Simulation summary

r2SCAN predicts that the Zr_Cu–S_Cu defect pair in Cu (copper) [Fm$\bar{3}$m] (periodic simulation cell of 108 sites) has a Zr-S distance (in the most stable configuration found) of 2.56 Å.
r2SCAN+rVV10 predicts that a free-standing (001) slab of monoclinic (P21/c) ZrO$_2$ with 6 cation layers (2×1 cell, bare, 1 La_Zr + 1 H_i per 54 Å² cell, dopants in the outermost cation layer) (remark: not checked against measurements) has a mean change on doping in the bond vectors of cation layer 1 (counted from the face near the dopants) of 0.50 Å, a mean change on doping in the bond vectors of cation layer 2 (counted from the face near the dopants) of 0.30 Å, a mean change on doping in the bond vectors of cation layer 3 (counted from the face near the dopants) of 0.13 Å, a mean change on doping in the bond vectors of cation layer 4 (counted from the face near the dopants) of 0.07 Å, a mean change on doping in the bond vectors of cation layer 5 (counted from the face near the dopants) of 0.05 Å and a mean change on doping in the bond vectors of cation layer 6 (counted from the face near the dopants) of 0.04 Å.
r2SCAN on HSE06 geometries predicts that an iron-for-boron substitution in zincblende boron nitride (charge 0, spin 5/2, about Td symmetry, nucleus: B with 4 N at 1.56 Å, 3.61 Å from the atom with the most spin, mean of 6 alike) has a quadrupole coupling eQVzz/h of ¹¹B of -0.05 MHz and a net spin on the atom (in its Voronoi cell) of 0.000 electrons.
LAK on r2SCAN geometries gives diamond (Fd-3m) with Ga_C defects at a concentration of 1.4×10²¹ cm⁻³ (site fraction 0.781%) (periodic neutral impurities, r2SCAN lattice of the undoped host, spin-orbit coupling neglected) (remark: not checked against measurements; its carriers are neither clearly free nor bound; the valence band edge is ill-defined) a calculated mean energy of the majority-spin impurity band in the gap (above the valence band edge) of 0.22 eV, a calculated bottom of the majority-spin impurity band in the gap (above the valence band edge) of 0.03 eV, a calculated top of the majority-spin impurity band in the gap (above the valence band edge) of 0.50 eV, a filling of the majority-spin impurity band in the gap of 95 %, a share on Ga of the majority-spin impurity band in the gap of 19 % and a share on Ga's neighbors of the majority-spin impurity band in the gap of 28 %.
r2SCAN predicts that Zn diffusion along the (10$\bar{1}$2)[1$\bar{2}$10] symmetric tilt grain boundary in hcp Ru (remark: this method missed its lab check) has a migration barrier of the pair of substitutional Zn and a vacancy on Ru sites (along [1-210]) of 2.18 eV and a migration barrier of the pair of substitutional Zn and a vacancy on Ru sites (along [10-1-1]) of 2.54 eV.
r2SCAN+rVV10 predicts that hydroxyl-terminated monoclinic-phase ZrO$_2$(001) carrying 7.5 bridging OH groups per nm², after 0.9 OH groups per nm² were each replaced by one Cl (cell area 1.07 nm²) has a shift of the vacuum level from the unmodified surface (against the potential deep in the slab) of 0.33 eV.
r2SCAN gives a calcium-for-gallium substitution paired with an oxygen monovacancy in β-gallium oxide [C2/m] (3 Ga around the O site (mean 1.91 Å) and 6 O around the Ga site (mean 2.00 Å), M = 0 μ_B for charge +1, 1 μ_B for charge 0) (remark: one charge is never the lowest (negative U)) a mass-weighted displacement ΔQ between the charge states (+1/0) of 10.03 amu^½ Å and a largest displacement of an atom between the charge states (+1/0) of 1.11 Å.
RPBE//r2SCAN+rVV10 predicts that a neutral P atom on Sb's site in clean (110) surface of GaSb (surface supercell of 1.58 nm²) (remark: r2SCAN+rVV10 missed its lab check) has a segregation energy from the sixth atomic layer to the top atomic layer (negative if favourable) of 0.21 eV, a segregation energy from the sixth atomic layer to the second atomic layer (negative if favourable) of -0.05 eV, a segregation energy from the sixth atomic layer to the third atomic layer (negative if favourable) of 0.09 eV and a segregation energy from the sixth atomic layer to the fourth atomic layer (negative if favourable) of -0.01 eV.
r2SCAN predicts that the (110) face of PbSe (lead selenide) [Fm$\bar{3}$m] (outermost Se atom of a relaxed 1×1 slab, Pb–Se-terminated on both sides, thickness 17.5 Å, interlayer spacing 2.18 Å at the cleavage plane) has an outward displacement from the bulk site of -0.10 Å, a lateral displacement from the bulk site of 0.00 Å, a Bader charge of -0.90 e and a shortest Se-Pb distance of 2.819 Å.
harmonic transition-state theory on r2SCAN+rVV10//rev-vdW-DF2 predicts that EtCp loss from adsorbed Al(N(CH$_3$)$_2$)(EtCp) to give Al(N(CH$_3$)$_2$)* + EtCp* on Al/Ni-terminated NiAl(110) (remark: the same calculation in rev-vdW-DF2 missed its lab check on barriers; no saddle was found on the path) has a log10 of the forward rate constant in s⁻¹ (200 °C) of 4.9, a log10 of the forward rate constant in s⁻¹ (300 °C) of 6.6, a log10 of the forward rate constant in s⁻¹ (400 °C) of 7.9 and a log10 of the backward rate constant in s⁻¹ (300 °C, per site at unit coverages) of 10.1.
r2SCAN+rVV10//rev-vdW-DF2 predicts that the sublimation 1/2 Hf2(acac)2(OiPr)6(s) → HfC14H28O5(g) (molecular crystal, space group P-1, 1 formula unit per primitive cell, hypothetical packing copied from the Zr analogue) (remark: the same calculation in rev-vdW-DF2 missed its lab check on differences between like compounds) has a static sublimation energy (no vibrations) of 192.8 kJ/mol and a sublimation enthalpy at 298 K of 189.0 kJ/mol.
RPBE gives an As dangling bond (backed by three Ga) near the interface of HfO$_2$ on GaAs(110) (1.2 Å into the GaAs from interface 2, the lower (110) face of GaAs against HfO2, total charge 0, reaction: As• + HF → As-F + H) (remark: one path at one site in one model; the dangling bond's spin starts on another atom; the released atom ends up bonded, not free; an end point may not be fully relaxed; the path dips below its start; the reactants have a lower arrangement; not checked against measurements) an energy of the initial state relative to the neutral dangling bond alone and HF in the gas of 0.93 eV.